Simulation summary

crystal, space group, functional, remark, maximum zone-center phonon frequency (no LO-TO splitting) [cm-1]
InPd2Sb, P-6m2, PET-MAD-S 1.6 (machine-learned potential), without LO-TO splitting, 200
C15 V2Ta, "Fd-3m, cubic", PBEsol, without LO-TO splitting, 372